Calculated properties

Q: What does r²SCAN+rVV10 on r²SCAN geometries give for one additional Na atom in an sp²-bonded amorphous BN network (+1 charge state, Fermi level at the middle of the gap, averaged over supercells using the most stable site in each) (remark: not checked against measurements; the glass is a bond-switching model; the glass settled further in some cells)?
A: The E_sol vs. bulk Na is -1.53 eV and the E_sol (ref. free Na atom) is -2.66 eV.

Q: What does r2SCAN give for Co_N in ZrN (zirconium mononitride) in No. 225 (element-rich limits at μ_i = μ_i(pure element) or where a vacancy formation energy reaches zero, other compounds neglected) (remark: not checked against measurements)?
A: The E_sol(Co), Zr-rich, μ_Co = E_bulk(Co) is 1.86 eV and the E_sol(Co), N-rich, μ_Co = E_bulk(Co) is 4.07 eV.

Task: estimate the PBEsol on r²SCAN geometries result for Ru_Mo in MoN (molybdenum mononitride) in No. 62 (remark: not checked against measurements; the perfect host can distort, which makes this less sure).
Answer: dissolution energy of Ru with elemental bulk Ru and Mo as reference states 1.90 eV

Q: What does r²SCAN+rVV10 give for one HF molecule in organosilicate glass (SiCOH) with 25% of the bridging O atoms replaced by CH₂ (Si₃₂C₁₆O₄₈H₃₂ supercell) (most stable site in a single supercell, center 2.26 Å from the nearest unperturbed host atom, shortest guest–host distance d(H–O) = 1.65 Å) (remark: not checked against measurements; the glass is a bond-switching model)?
A: The dissolution energy (referenced to the free gas, negative if favorable) is -0.58 eV and the ΔZPE of dissolution is 0.07 eV.

Task: estimate the r²SCAN+rVV10 on r²SCAN geometries result for molybdenum interstitial in amorphous GeO₂ (defect charge 0, energetically preferred site of each cell, arithmetic mean over cells) (remark: not checked against measurements; a learned potential made the glass).
Answer: E_sol vs. bulk Mo 0.22 eV and E_sol (ref. free Mo atom) -5.76 eV

Task: estimate the RPBE on r²SCAN geometries result for Ni_C in Ta₂C (tantalum hemicarbide) in No. 164 (element-rich limits at μ_i = μ_i(pure element) or where a vacancy formation energy reaches zero, other compounds neglected) (remark: not checked against measurements).
Answer: E_sol(Ni), Ta-rich, μ_Ni = E_bulk(Ni) 3.26 eV and E_sol(Ni), C-rich, μ_Ni = E_bulk(Ni) 5.25 eV

Task: estimate the r²SCAN+rVV10 result for one Ar atom in ZrO₂ with an amorphous structure (most stable site in a single supercell, center 2.31 Å from the nearest unperturbed host atom, shortest guest–host distance d(Ar–O) = 2.50 Å) (remark: not checked against measurements; a learned potential made the glass; bonds of the glass change).
Answer: dissolution energy (referenced to the free gas, negative if favorable) 1.25 eV and ΔZPE of dissolution 0.04 eV

Task: estimate the r2SCAN result for an interstitial Cu solute atom in amorphous Si:H with c_H = 10 at.% (+1 charge state, Fermi level at the middle of the gap, averaged over supercells using the most stable site in each) (remark: not checked against measurements; a learned potential made the glass; the glass settled further in some cells).
Answer: E_sol vs. bulk Cu 0.14 eV and E_sol (ref. free Cu atom) -3.76 eV

Q: What does r²SCAN+rVV10 give for one CO2 molecule in amorphous SiC:H with a hydrogen content of 42 at.% (simulation cell Si₄₀C₄₄H₆₀) (most stable site in a single supercell, center 2.87 Å from the nearest unperturbed host atom, shortest guest–host distance d(O–H) = 2.44 Å) (remark: not checked against measurements; the glass is a bond-switching model; for the intact gas, which may also react with the glass)?
A: The dissolution energy (referenced to the free gas, negative if favorable) is -0.44 eV and the ΔZPE of dissolution is 0.02 eV.

Task: estimate the r2SCAN result for interstitial S in IrAl in Pm-3m (most stable site, S next to 2 Al and 3 Ir, S taken from H2S with release of H2) (remark: not checked against measurements; the real crystal is probably full of vacancies, unlike this ideal one; the small cell strains the interstitial, raising its energy).
Answer: E_sol (no ZPE) 7.11 eV and solution energy E_sol including zero-point energy 7.05 eV

Task: estimate the HSE06 on r²SCAN geometries result for ruthenium interstitial in amorphous MgSiO₃ (+4 charge state, Fermi level at the middle of the gap, averaged over supercells using the most stable site in each) (remark: not checked against measurements; a learned potential made the glass).
Answer: E_sol (ref. free Ru atom) 0.84 eV

Q: What does HSE06 on r²SCAN geometries give for ruthenium interstitial in amorphous Y₂Si₂O₇ (+2 charge state, Fermi level at the middle of the gap, averaged over supercells using the most stable site in each) (remark: not checked against measurements; a learned potential made the glass)?
A: The E_sol (ref. free Ru atom) is -2.95 eV.

Task: estimate the RPBE on rescaled r²SCAN geometries result for N trapped at a vacancy of Al in PtAl₂ (platinum dialuminide) in No. 225 (4-fold Al-coordinated N, one Pt transferred from the Pt to the Al sublattice, relative to the defect-free host, chemical potentials from gaseous N₂ and pure Al) (remark: not checked against measurements).
Answer: E_sol (no ZPE) 2.79 eV and dissolution energy with r2SCAN zero-point correction 2.80 eV

Q: What does HSE06 on r²SCAN geometries give for an Cu atom added to borophosphosilicate glass (3 B : 2 P : 14 Si) (+1 charge state, Fermi level at the middle of the gap, averaged over supercells using the most stable site in each) (remark: not checked against measurements; the glass is a bond-switching model)?
A: The E_sol (ref. free Cu atom) is -2.54 eV.

Q: What does r²SCAN on r²SCAN+rVV10 geometries give for one Ar atom in a-SiO_x with x = 1.75 (simulation cell: Si₄₀O₇₀) (most stable site in a single supercell, center 3.38 Å from the nearest unperturbed host atom, shortest guest–host distance d(Ar–O) = 3.41 Å) (remark: not checked against measurements; the glass is a bond-switching model)?
A: The dissolution energy (referenced to the free gas, negative if favorable) is -0.09 eV.

Task: estimate the r²SCAN+rVV10 result for one Xe atom in amorphous SiCN:H with a hydrogen content of 39 at.% (simulation cell Si₃₆N₂₂C₂₈H₅₄) (most stable site in a single supercell, center 2.96 Å from the nearest unperturbed host atom, shortest guest–host distance d(Xe–H) = 3.05 Å) (remark: not checked against measurements; the glass is a bond-switching model).
Answer: dissolution energy (referenced to the free gas, negative if favorable) -0.39 eV and ΔZPE of dissolution 0.01 eV

Task: estimate the r²SCAN on r²SCAN+rVV10 geometries result for one Ar atom in porous organosilica glass (SiCOH) with Me/Si = 2/3 (simulation cell: Si₂₇C₁₈O₄₅H₅₄) (most stable site in a single supercell, center 2.85 Å from the nearest unperturbed host atom, shortest guest–host distance d(Ar–H) = 2.89 Å) (remark: not checked against measurements; the glass is a bond-switching model).
Answer: dissolution energy (referenced to the free gas, negative if favorable) -0.04 eV

Task: estimate the r2SCAN result for a single La impurity atom in fluorosilicate glass (FSG) (SiOF) with 7% F (+2 charge state, Fermi level at the middle of the gap, averaged over supercells using the most stable site in each) (remark: not checked against measurements; the glass is a bond-switching model).
Answer: E_sol vs. bulk La -0.41 eV and E_sol (ref. free La atom) -4.34 eV

Q: What does r²SCAN on r²SCAN+rVV10 geometries give for one NH3 molecule in organosilicate glass (SiCOH) with one methyl group to three Si (modelled as Si30C10O55H30) (at one cell's lowest site, centred 2.68 Å from the nearest atom of the undisturbed glass, closest contact H to H 2.51 Å) (remark: not checked against measurements; the glass is a bond-switching model)?
A: The dissolution energy (referenced to the free gas, negative if favorable) is -0.27 eV.

Q: What does DD-PBE0 on r²SCAN geometries give for an extra In atom in amorphous SiO2 of low density (charge 0, mean over cells' lowest sites) (remark: not checked against measurements; the glass is a bond-switching model)?
A: The E_sol (ref. free In atom) is -0.03 eV.

Q: What does PBEsol on r²SCAN geometries give for lithium interstitial in amorphous Al₂O₃ (+1 charge state, Fermi level at the middle of the gap, averaged over supercells using the most stable site in each) (remark: not checked against measurements; a learned potential made the glass)?
A: The E_sol vs. bulk Li is -2.15 eV and the E_sol (ref. free Li atom) is -3.83 eV.

Task: estimate the r2SCAN result for an interstitial Sn solute atom in hydrogen-containing amorphous silicon nitride (SiN:H, 20% H) (+2 charge state, Fermi level at the middle of the gap, averaged over supercells using the most stable site in each) (remark: not checked against measurements; the glass is a bond-switching model; the guest binds to a flaw of the glass in some cells).
Answer: E_sol vs. bulk Sn 2.85 eV and E_sol (ref. free Sn atom) -0.28 eV

Task: estimate the r²SCAN on r²SCAN+rVV10 geometries result for one triplet O2 molecule in a-C:H network whose H atomic fraction is 36% (represented by C₉₆H₅₄) (most stable site in a single supercell, center 2.63 Å from the nearest unperturbed host atom, shortest guest–host distance d(O–H) = 2.55 Å) (remark: not checked against measurements; the glass is a bond-switching model; the search can miss sites where the gas takes an electron or reacts; another electronic state may be lower).
Answer: dissolution energy (referenced to the free gas, negative if favorable) -0.09 eV

Task: estimate the r2SCAN result for borosilicate glass with 4 B per 15 Si and one extra Zn atom (+2 charge state, Fermi level at the middle of the gap, averaged over supercells using the most stable site in each) (remark: not checked against measurements; the glass is a bond-switching model).
Answer: E_sol vs. bulk Zn 3.21 eV and E_sol (ref. free Zn atom) 1.73 eV